First-principles data

LAK gives Ru1 Sc1 in R-3m, no. 166 a D(E) averaged from about 0.4 eV below to about 0.4 eV above EF of 0.787 states/eV per atom.
HSE06@PBE predicts that the (001) surface of MgO in Fm-3m (10.4 Å film) has a theoretical energy gap of 5.24 eV. When bulk MgO (Fm-3m) is measured, the band gap is 7.8 eV (direct).
PBE gives a (1 0 0) slab of Ge1 Mo1 Si1 in I4mm, no. 107 (9.8 Å film) a mean nearest-neighbor separation of 2.604 Å, a height difference between the highest and lowest nuclei in the film of 8.338 Å and a min. internuclear distance of 2.533 Å.
PET-OMAD-S (machine-learned potential) predicts that a V_Sr[0] center in As2 Sr1 Zr1 in R-3m, no. 166 (28-atom cell, from the pure elements) has an energy of formation of 4.02 eV.
MACE-MPA-0 (machine-learned potential) gives Ge substituting for As in InAlAsSb in R3m (1 in 7) an energy of substitution of 0.82 eV.
PBE predicts that Sb3 Sc1 Y2 in Immm, no. 71 has a mean interatomic distance between scandium and its 6 nearest neighbouring atoms of 3.004 Å.
LDA predicts that a (001)-cut slab of nickel oxide (about 10 Å thick) (remark: doubtful) has a vacuum work function of 5.04 eV.
PBEsol predicts that a (1 1 0) slab of Ag1 In1 Li2 in F-43m, no. 216 (11.5 Å film) has a D(E) averaged from about 0.2 eV below to about 0.2 eV above EF of 0.410 states/eV per atom.
PBE gives Sc substituting for Sr in SrCeO3 in P3m1 (1 in 6) a total magnetization of the cell of 1 μ_B and a largest on-site spin moment of 0.256 μ_B.
r2SCAN predicts that the (100) surface of SnGeSi in Imm2 (4.1 Å film, hydrogen-capped) has a theoretical smallest valence-to-conduction band gap at the same k-point of 2.088 eV.
rigid-ion Morse (force field) predicts that a (1 0 0) slab of Ge1 O4 Si1 in Cmmm, no. 65 (9.2 Å film) has an E_surf of 2.07 J/m².
PBEsol gives FeCu4Al5 in P4/mmm (remark: without LO-TO splitting) a maximum zone-center phonon frequency (no LO-TO splitting) of 425 cm-1.